Simulation summary

Calculations on the monoclinic HfSe$_{3}$(001)/hexagonal AlN(11$\bar{2}$0) interface with r2SCAN+rVV10 with HSE06 band edges yield a valence band offset of the film with respect to the substrate of 0.54 eV and a conduction band offset of the film with respect to the substrate of -4.28 eV.

With r2SCAN+rVV10, we obtain for a tetragonal YSi$_{2}$(001)/monoclinic InGa$_{3}$N$_{4}$(010) [wurtzite (11-20)] junction (remark: this method failed a lab check: work of separation) a work of separation of 2.04 J/m2.

With HSE06, we obtain for TiSi(001)/Si(111), F interstitial at the interface (1.95×10¹⁴ cm⁻²) (remark: another sort of site lies lower; an idealized interface; the same calculation in r2SCAN failed its lab check) a change in n-type Schottky barrier height (doped − undoped) of -0.28 eV.

Calculations on GaSb/In$_{0.8125}$Ga$_{0.1875}$As$_{0.8125}$Sb$_{0.1875}$, (001) orientation, at the in-plane lattice constant of GaSb with HSE06 with spin–orbit coupling yield a conduction band offset of the second layer with respect to the first layer of -0.846 eV, a valence band offset of the first layer with respect to the second layer of 0.404 eV, a calculated band gap E$_{g}$ of the first layer of 0.589 eV and a calculated band gap E$_{g}$ of the second layer of 0.148 eV.

With HSE06 with spin–orbit coupling, we obtain for GaN/In0.1875Al0.1875Ga0.625N on GaN(10−10) a conduction band offset of the second layer with respect to the first layer of -0.259 eV, a calculated band gap E$_{g}$ of the first layer of 3.222 eV and a calculated band gap E$_{g}$ of the second layer of 2.969 eV.

With r2SCAN, we obtain for largely disordered AuHf on amorphous Al2O3 with 7 O/nm² between them (remark: a learned potential made the glass) a Φ$_{m}$,vac (separated metal slab) of 4.272 eV.

Calculations on the Rh$_{2}$Si/N-terminated diamond(100) interface with r2SCAN yield an interfacial energy per unit area (γ$_{int}$) of 3.59 J/m2.

Calculations on a monoclinic Nb$_{2}$O$_{5}$(100)/tetragonal Ca$_{3}$BN$_{3}$(110) junction with r2SCAN+rVV10 yield a work of separation of 1.75 J/m2, a minimum interfacial distance of 1.92 Å and an interfacial dipole energy of 2.98 eV.

Calculations on the largely disordered NbTl/amorphous Al$_{2}$O$_{3}$ interface with r2SCAN (remark: a learned potential made the glass; this method failed its lab check) yield an effective work function (EWF) of 3.881 eV.

Calculations on a tetragonal LaOCl(001)/1L-InSe junction with r2SCAN+rVV10 (remark: this method missed its lab check) yield an out-of-plane ε$_{∞}$ of the film of 3.95.

With a dielectric-dependent hybrid with spin–orbit coupling, we obtain for BaSn0.5Ge0.5O3/SrZr0.75Hf0.25O3 on BaSn0.5Ge0.5O3(001) (remark: this method failed a lab check: barrier for electrons) a conduction band offset of the second layer with respect to the first layer of 3.631 eV.

Calculations on Te substituting for P at the Au(001)/InP(001) interface (1.43×10¹⁴ cm⁻²) with r2SCAN (remark: the Fermi level reaches a band edge; a lone dopant may differ; an idealized interface; this method failed its lab check on Si and Ge) yield an n-type SBH of 0.03 eV and a Schottky barrier height to p-type material, φ$_{Bp}$ of 1.00 eV.

Calculations on sulfur sitting on germanium or silicon sites where the SiO$_{2}$ layer meets the underlying Si$_{0.75}$Ge$_{0.25}$(001) (1.66×10¹⁴ cm⁻²) with r2SCAN (remark: another sort of site lies lower; energies inside the oxide are probably several eV too high; a lone dopant may differ; an idealized interface; this method failed its lab check) yield an interface O-site substitution energy relative to the main interface site of -1.53 eV, a ΔE (substituting for O in bulk SiO$_{2}$, relative to the main interface site) of -1.41 eV and a ΔE (substituting for Si in bulk SiO$_{2}$, relative to the main interface site) of 8.08 eV.

With r2SCAN+rVV10, we obtain for R-3m Bi3Se4(0001) on Cmcm TaB(001) a work of separation of 2.01 J/m2, a minimum interfacial distance of 2.27 Å and a contact potential difference V$_{CPD}$ of 0.97 eV.

Calculations on a tetragonal TiAl$_{3}$(101)/hexagonal MnTe(0001) junction with r2SCAN+rVV10 (remark: this method failed a lab check: work of separation) yield a work of separation of 1.61 J/m2.

With r2SCAN with HSE06 band edges, we obtain for the PtSi/Si(111) interface, with interfacial O (remark: this method failed its lab check) a barrier height Φ$_{Bn}$ of 0.58 eV and a barrier height Φ$_{Bp}$ of 0.54 eV.

Calculations on the cubic NaH(100)/tetragonal Ba$_{2}$HfS$_{4}$(001) interface with r2SCAN+rVV10 with HSE06 band edges yield a valence band offset of the film with respect to the substrate of -0.21 eV and a conduction band offset of the film with respect to the substrate of 3.06 eV.

With r2SCAN, we obtain for the Pt$_{2}$Si/Si(110) interface, with interfacial Ga an interfacial energy per unit area (γ$_{int}$) of 0.50 J/m2.

With r2SCAN with HSE06 band edges, we obtain for the RhO$_{2}$/BAs(110) interface (remark: this method failed its lab check) a barrier height Φ$_{Bn}$ of 1.35 eV and a barrier height Φ$_{Bp}$ of 0.41 eV.

With r2SCAN+rVV10 with dielectric-dependent hybrid r2SCAN band edges, we obtain for the cubic GaP(110)/cubic AlAs(110) interface a valence band offset of the film with respect to the substrate of 0.08 eV.

With r2SCAN+rVV10, we obtain for a rhombohedral Al$_{2}$O$_{3}$(01$\bar{1}$2)/orthorhombic NiSi(001) junction (remark: this method missed its lab check) a film's through-thickness static dielectric constant κ of 9.90.

Calculations on the cubic CdSe(100)/tetragonal PbF$_{4}$(001) interface with r2SCAN+rVV10 with HSE06 band edges yield a valence band offset of the film with respect to the substrate of 3.11 eV and a conduction band offset of the film with respect to the substrate of 0.74 eV.

Calculations on the NiSi/diamond(100) interface with r2SCAN yield an interfacial energy per unit area (γ$_{int}$) of 3.81 J/m2.

Calculations on Al(111) on SiO$_{2}$(001) (α-cristobalite structure) with r2SCAN+rVV10 with HSE06 band edges yield a barrier height Φ$_{Bn}$ of 2.87 eV. Measurements on Al on SiO2 (amorphous) find a Schottky barrier for electrons of 3.2 eV (film, 300 K, photoelectric threshold, metal into oxide, internal photoemission).